First-principles data

ScGeS in P4/nmm, no. 129 (fixed YGeS cell) was studied in hybrid DFT (HSE06), where its density of states within about 0.2 eV of the Fermi level equals 0.285 states/eV per atom.